Computed values

optB86b-vdW predicts that a MoS2 monolayer on a polar CuBiP2S6 monolayer (2×2/1×1 stack, matching strain applied to the polar layer, its polarization P switched away → toward MoS2) (remark: not checked against measurements) has a change in total energy per unit area of -1.13 meV/Å^2, a change in the vacuum-to-vacuum electrostatic potential difference, Δ(φ_above − φ_below) of 0.535 V, a change in conduction band offset (MoS2 CBM minus polar-layer CBM) of -0.371 eV and a mean electrostatic potential shift Δφ at the atoms of MoS2 minus that at the atoms of the polar layer of 0.271 V.

r2SCAN gives an O atom (bonded to 1 In and 3 Zn; 2.89 Å from the defect) at an O vacancy (charge 0; the missing O was bonded to 3 In and 1 Zn; nearest metals In at 1.8 Å, Zn at 1.8 Å, In at 2.5 Å, In at 3.1 Å and Zn at 3.6 Å) in a-In–Ga–Zn–O with cation ratio In:Ga:Zn = 4:2:3 (remark: not checked against measurements; a learned potential made the glass; with the core hole its sign may differ) an initial-state O 1s core-level shift (CLS) from the mean O binding energy in the defect-free film of 0.49 eV and an initial-state O 1s core-level shift (CLS) from the same atom's binding energy in the pristine structure of 0.17 eV.

transition-state theory on r2SCAN+rVV10 gives one He atom in organosilicate glass (SiCOH) with two methyl groups to three Si (modelled as Si27C18O45H54) (at one cell's bottleneck, centred 1.88 Å from the nearest atom of the undisturbed glass, closest contact He to H 2.03 Å) (remark: not checked against measurements; the glass is a bond-switching model; uncertain by an order of magnitude or more; a real film may be far more permeable) a base-10 logarithm of the gas permeability of that cell in mol/(m·s·Pa) at 25 °C in the dilute limit of -16.3, a base-10 logarithm of the gas permeability of that cell in mol/(m·s·Pa) at 200 °C in the dilute limit of -15.1 and a base-10 logarithm of the gas permeability of that cell in mol/(m·s·Pa) at 400 °C in the dilute limit of -14.4.

r2SCAN+rVV10 gives the etch step F2(g) → F (on a further Ge) + F (on the site's own Ge), with none of the surface's bonds parted (the first reaction of F2 near the Ge-Si dimer bond of (*Ge)2(*SiF)GeF) on Si0.5Ge0.5(100) (2×1) reconstruction with one F on each atom of the dimers (simulation cell with a 1.22 nm² cross-section parallel to the surface) (remark: not checked against measurements; one random arrangement of the alloy) an adsorption energy of the unreacted molecule (negative = exothermic) of -0.22 eV.

r2SCAN+rVV10//rev-vdW-DF2 gives MoO2I2/Mo(111) (remark: the same calculation in rev-vdW-DF2 missed its lab check on binding energies; a bond is so stretched that an adsorbate may be little more than its pieces; some starts fell apart, so it may be short-lived) an adsorption free energy in the harmonic approximation at 200 °C and 10 Pa of -6.57 eV, an adsorption free energy in the harmonic approximation at 300 °C and 10 Pa of -6.27 eV and an adsorption free energy in the harmonic approximation at 400 °C and 10 Pa of -5.98 eV.

r2SCAN+rVV10 on rescaled r2SCAN geometries gives a carbon interstitial (C(i)) in Al3Ni2 [P-3m1] (p(CH4) = p(H2) = 1 bar, assuming no compound formation) (remark: not checked against measurements) a log10 of the carbon solubility (atoms per host atom) at 100 °C of -45.2, a log10 of the carbon solubility (atoms per host atom) at 400 °C of -22.7 and a log10 of the carbon solubility (atoms per host atom) at 800 °C of -12.0.

ωB97M-V//ωB97X-D3(BJ) predicts that the gas-phase unimolecular decomposition of the TiCl(OH)3 cation to Ti(OH)3 + Cl⁺ (remark: not checked against measurements) has a dissociation energy D_0 of 6.55 eV.

one-shot HSE06 on r2SCAN+rVV10 orbitals and geometries gives a free-standing (100) film of 6 cation layers cut from θ (C2/m) Al2O3 (indexed on a 11.8 × 2.9 × 5.6 Å cell, 2×1 cell, with 2 × (O replaced by NH) on each face per 33 Å² cell) (remark: this method missed its lab check; sensitive to the arrangement of H; the k-mesh can miss a band edge) an ionization energy from the bulk VBM averaged over both surfaces of 6.65 eV.

PBEsol gives wurtzite Al0.67Sc0.33N with Ca on 4.17% of the cation sites and Si on 4.17% of the cation sites (stress-free, one quasi-random Al28Sc16Si2Ca2N48 cell) a low-frequency dielectric constant for E ⊥ c, clamped cell of 10.28 and an ε33^S (static) of 13.80.

PBE0-D3(BJ)//ωB97X-D3(BJ) gives the bimolecular gas-phase exchange MoCl5 + AlH(CH3)2 → MoHCl4 + Al(CH3)2Cl (remark: not checked against measurements) a ΔH of reaction at 298 K of -114.8 kJ mol⁻¹.

rev-vdW-DF2 predicts that Ni2Si(1 1 1) surface [Pnma] (outer planes as cut: Ni2/Si/Si/Ni at depths of 0.0/0.2/0.4/1.0 Å, axes: 5.0 × 3.7 × 7.0 Å) (remark: not checked against measurements) has a WF of 4.84 eV. In experiments on Ni2Si (Pnma), the work function is 4.9 eV.

r2SCAN gives a Ga atom (neighbours O at 1.88, 1.88, 1.98 and 1.99 Å; H at 1.80 Å; nearest metal In at 2.99 Å; 1.8 Å from the defect) at an O vacancy holding one H (charge +1; as H on metal; the missing O was bonded to 1 In, 1 Ga and 1 Zn; nearest metals Ga at 2.0 Å, In at 2.1 Å, Zn at 2.7 Å, In at 3.1 Å and Ga at 3.4 Å) in InGaZnO4 quenched into the amorphous state at 270 K ps⁻¹ (remark: such values missed their lab check; a learned potential made the glass; the sign means little, as η is near 1) a ⁷¹Ga QCC (C_Q) of 4.6 MHz and a quadrupole asymmetry parameter η of 1.

PBE0-D3(BJ) on r2SCAN+rVV10 geometries gives the reaction Si-O + H2 → Si-H + H-O of one molecule with one Si-O bond in amorphous SiO2 containing one OH for every six silicon atoms (simulated as Si36O75H6) (for one 1.64 Å Si–O bond chosen for its low-energy transition state, attacked Si coordinated by 4 O, leaving O by 2 Si, Si–O–Si angle 120°) (remark: the glass is a bond-switching model) a theoretical supercell bandgap at the Γ point prior to insertion of the molecule of 8.18 eV, a theoretical Γ-point band gap of the supercell in the pre-reaction complex of 8.17 eV, a theoretical HOMO–LUMO gap of the transition-state cell at Γ of 7.90 eV and a theoretical HOMO–LUMO gap of the product cell at Γ of 8.01 eV.

r2SCAN gives an O atom (bonded to 1 In and 3 Zn; 3.93 Å from the defect) at an O vacancy holding two H (charge 0; as two H on metals; the missing O was bonded to 3 In and 1 Zn; nearest metals Zn at 1.9 Å, In at 2.1 Å, In at 2.2 Å, In at 2.7 Å and Zn at 3.2 Å) in amorphous In-Zn oxide (In:Zn = 1:1) (remark: not checked against measurements; a learned potential made the glass; with the core hole its sign may differ) an initial-state O 1s core-level shift (CLS) from the mean O binding energy in the defect-free film of -0.33 eV and an initial-state O 1s core-level shift (CLS) from the same atom's binding energy in the pristine structure of 0.07 eV.

ωB97M-V//ωB97X-D3(BJ) predicts that the gas-phase dissociation n-C5H12⁺ → nPr + C2H5⁺ (parent molecule: pentane) (remark: not checked against measurements) has a dissociation energy D_0 of 1.69 eV.

r2SCAN+rVV10//rev-vdW-DF2 predicts that Ru(C2H4)/Ru(10-11) (remark: the same calculation in rev-vdW-DF2 missed its lab check) has a formation energy relative to Ru(s), CH4(g) and H2(g) of 1.68 eV.

RPBE + transition-state theory with r2SCAN vibrations gives the titanium adatom on the silicon-terminated (111) face of C54-type TiSi2 (ideal cut, with a the shortest axis and c the longest) (remark: the same calculation in r2SCAN missed its lab check on pure metals' adatoms; a lower path may exist; uses lower magnetic states in which it wasn't relaxed; another, rearranged cut of this plane is lower; the path runs obliquely to this direction) a lg D_defect (D in cm²/s, 300 °C, along [-110]) of -15.5, a base-10 logarithm of the surface mass-transport coefficient δD in cm³ s⁻¹ in the [-110] direction at 100 °C, stoichiometric material of -47.6, a base-10 logarithm of the surface mass-transport coefficient δD in cm³ s⁻¹ in the [-110] direction at 300 °C, stoichiometric material of -34.5 and a base-10 logarithm of the surface mass-transport coefficient δD in cm³ s⁻¹ in the [-110] direction at 400 °C, stoichiometric material of -30.8.

G0W0 from r2SCAN + r2SCAN+rVV10 relaxation energies predicts that a zinc interstitial (Zn(i)) in h-BN [P6_3/mmc] (remark: a lower state may be missing; an unsure finite-size correction; the host's gap may be too narrow; not converged with the cell's size; not checked against measurements) has a (+/2+) CTL above the VBM of 2.56 eV.

r2SCAN on r2SCAN+rVV10 geometries predicts that an F atom (bonded to Si of the surface; one of 2 alike) of reacted octafluorocyclobutane (split into C4F6 (with no bond to the surface) and 2 × F (on Si)) on adsorbate-free Si(100) with buckled Si-Si dimers in a p(2×2) arrangement (coverage = 0.85/nm2) (remark: other products may be lower) has a net Bader charge of the fluorine atom in the ground state of -0.86 e, a F Bader charge (core-hole state, incl. hole charge) of -0.05 e, a gain in QTAIM electron population of the adsorbate due to the core hole (exaggerates the charge transfer) of 0.18 and a spread of the F 1s initial-state shifts across like atoms (highest minus lowest) of 0.34 eV.

r2SCAN predicts that an O atom (bonded to 2 In, 1 Ga and 1 Zn; 2.51 Å from the defect) at interstitial H (charge -1; as H on metal; nearest metals In at 1.9 Å, In at 2.0 Å, Ga at 2.8 Å, Ga at 3.0 Å and In at 3.3 Å) in a-In–Ga–Zn–O with cation ratio In:Ga:Zn = 2:2:1 (remark: not checked against measurements; a learned potential made the glass; usually not the lowest form at this charge; without the cell's charged background, about 0.2 eV higher per unit of positive charge; with the core hole its sign may differ) has an initial-state O 1s core-level shift (CLS) from the mean O binding energy in the defect-free film of -0.35 eV and an initial-state O 1s core-level shift (CLS) from the same atom's binding energy in the pristine structure of -0.12 eV.

LAK on r2SCAN geometries gives a Zn atom (bonded to 4 O; 3.91 Å from the defect) at an O vacancy holding one H (charge +1; as H on metal; the missing O was bonded to 1 In, 1 Ga and 2 Zn; nearest metals In at 2.0 Å, Zn at 2.3 Å, Zn at 2.4 Å, Ga at 2.7 Å and Zn at 3.5 Å) in a-In–Ga–Zn–O with cation ratio In:Ga:Zn = 1:1:2 (remark: such values missed their lab check; a learned potential made the glass; includes a lasting rearrangement of the glass) a zinc-67 quadrupolar coupling C_Q of 11.5 MHz.

HSE06 gives tetragonal (P42/nmc) HfO2 co-doped with 3.12 at.% Si and 3.12 at.% Ti (cation basis) (relaxed lattice parameters and positions (zero stress), one Hf30SiTiO64 SQS, no configurational averaging) (remark: not checked against measurements; the tetragonal cell is distorted, and is tetragonal only on average) a shortest pseudocubic lattice parameter of 5.052 Å, an intermediate edge length of the pseudocubic cell of 5.054 Å and a longest edge of the pseudocubic cell of 5.199 Å.

PBEsol predicts that LiRhSn4 [I4/mcm] (r2SCAN structure) has a ρ₀λ product along a (constant mean free path approximation) of 43.9 ×10⁻¹⁶ Ω m², a c-axis ρ₀λ figure of merit in the constant-mean-free-path approximation of 17.6 ×10⁻¹⁶ Ω m² and a ratio λ/⟨σ⟩ of mean free path to direction-averaged conductivity (constant λ) of 29.3 ×10⁻¹⁶ Ω m².

PBEsol on rescaled r2SCAN geometries predicts that a free-standing 0.77 nm thick (100) film of Ir [Fm-3m] (4 atomic layers, with 6.7 O atoms/nm² adsorbed in an ordered layer on the top face, 300 K, current along [011]) (remark: not checked against measurements) has a G_ball/W (ΔEF = -0.2 eV) of 14.4 G₀/nm, a G_ball/W (ΔEF = -0.1 eV) of 14.0 G₀/nm, a G_ball/W (ΔEF = +0.1 eV) of 12.3 G₀/nm and a G_ball/W (ΔEF = +0.2 eV) of 12.7 G₀/nm.